Computed values

## CaTcF6 in R-3, -3% biaxial strain in the (0001) plane
r2SCAN results
remark: doubtful: the average over energy may be far from the value at the Fermi level itself, and can even change the other way
DOS near E_F (about ±0.2 eV): 1.907 states/eV per atom

## La₄CoAg₂ in C2/m, monoclinic, at 4 GPa
WC results
DOS near E_F (about ±0.2 eV): 0.933 states/eV per atom

## HfAlS2 in R-3m, on the lattice of HfInS2
PBEsol results
DOS near E_F (about ±0.2 eV): 0.415 states/eV per atom
average v_F: 5.896 10⁵ m/s
elastic tensor component C11: 89.35 GPa
elastic tensor component C12: 20.18 GPa
elastic tensor component C13: -12.02 GPa
elastic tensor component C33: 26.24 GPa

## Pd2Pt4Ge3 in Amm2, +1% uniaxial strain along [010]
r2SCAN results
DOS near E_F (about ±0.2 eV): 0.220 states/eV per atom
E_strained − E_unstrained: 0.516 meV atom⁻¹
uniaxial stress (tension positive): 1.091 GPa

## TiTaCo₄Ag₂ in P-4m2, tetragonal
LDA results
DOS near E_F (about ±0.2 eV): 0.734 states/eV per atom
spin polarization near the Fermi level: -29.46 %
largest on-site spin moment: 0.192 μB

## Y₂ZrO₂ in I4/mmm, tetragonal
MS1 results
DOS near E_F (about ±0.2 eV): 0.873 states/eV per atom

## cubic niobium-three-tin, +2.4% uniaxial strain along [001], other dimensions held
r2SCAN results
DOS near E_F (about ±0.2 eV): 1.219 states/eV per atom
E_strained − E_unstrained: 4.877 meV atom⁻¹
uniaxial stress (tension positive): 4.734 GPa

## NiAg₂Cu₂Al₅ in Cm, monoclinic
r2SCAN+rVV10 results
DOS near E_F (about ±0.2 eV): 0.229 states/eV per atom

## CdI2-type stannic selenide
LDA results
remark: doubtful: it relaxed to a cell whose proportions differ from the given one's by over 8%
DOS near E_F (about ±0.2 eV): 0.126 states/eV per atom
Voigt–Reuss–Hill shear modulus: 20.13 GPa
polycrystalline Young's modulus (Hill): 52.91 GPa
Poisson's ratio ν_H in the Hill approximation: 0.314
speed of sound (longitudinal, polycrystalline): 3.443 km s⁻¹
polycrystalline shear wave velocity: 1.792 km s⁻¹

## ZrNbGa in I4/mmm, tetragonal
LDA results
DOS near E_F (about ±0.2 eV): 0.848 states/eV per atom

## MnIr₂Sn₄ in R-3m, rhombohedral
HSE12s results
remark: not the ground state; doubtful: it relaxed to a cell whose proportions differ from the given one's by over 8%
DOS near E_F (about ±0.2 eV): 0.216 states/eV per atom
spin polarization near the Fermi level: -31.81 %
largest on-site spin moment: 4.557 μB

## TiZnCd₂ in P4/mmm, tetragonal, on the lattice of TiZnIn2
WC results
DOS near E_F (about ±0.2 eV): 0.944 states/eV per atom
average v_F: 3.136 10⁵ m/s
largest on-site spin moment: 0.001 μB

## uranium disilicide in Cmmm, orthorhombic
TASK results
DOS near E_F (about ±0.2 eV): 0.751 states/eV per atom

## Au₈Ag in I4/mmm, tetragonal, +1% uniaxial strain along [110], other dimensions held
r2SCAN results
remark: doubtful
DOS near E_F (about ±0.2 eV): 0.239 states/eV per atom

## Mg2Sc2Co in I4/mmm, at 4 GPa
PBEsol results
remark: doubtful: the k-mesh, or the interpolation on it, may be too coarse
DOS near E_F (about ±0.2 eV): 0.557 states/eV per atom
largest on-site spin moment: 0.605 μB

## TiHfCr in Imma, orthorhombic
HSEsol results
DOS near E_F (about ±0.2 eV): 0.943 states/eV per atom

## Sn₂SSe in P-4m2, tetragonal
PBEsol results
DOS near E_F (about ±0.2 eV): 0.541 states/eV per atom
average v_F: 5.331 10⁵ m/s

## Au₂CuP in P4/mmm, tetragonal
WC results
DOS near E_F (about ±0.2 eV): 0.407 states/eV per atom

## HfZrTaTe6 in Cm
rVV10 results
DOS near E_F (about ±0.2 eV): 0.492 states/eV per atom
Voigt–Reuss–Hill shear modulus: 20.43 GPa
polycrystalline Young's modulus (Hill): 50.43 GPa
Poisson's ratio ν_H in the Hill approximation: 0.234

## Ti₃IrPd₂Ge₂Si in Amm2, orthorhombic
MS-B86bl results
DOS near E_F (about ±0.2 eV): 0.718 states/eV per atom

## cobalt monoaluminide in P2₁3, cubic, on the lattice of PtAl
PBEsol results
DOS near E_F (about ±0.2 eV): 1.177 states/eV per atom
spin polarization near the Fermi level: -50.95 %
largest on-site spin moment: 0.954 μB

## CdSnSeTe, 2D form, -1% biaxial strain in its plane
LDA results
DOS near E_F (about ±0.2 eV): 0.257 states/eV per atom
E_strained − E_unstrained: 1.160 meV atom⁻¹
mean in-plane stress (σ_xx + σ_yy)/2 (negative in compression): -0.295 N/m

## RuRh₈ in I4/mmm, tetragonal, +1% biaxial strain in the (001) plane
PBEsol results
DOS near E_F (about ±0.2 eV): 1.115 states/eV per atom
E_strained − E_unstrained: 4.002 meV atom⁻¹
mean in-plane normal stress in the tension-positive convention: 4.891 GPa

## L12 Ag₃In
vdW-DF2 results
DOS near E_F (about ±0.2 eV): 0.349 states/eV per atom
average v_F: 11.09 10⁵ m/s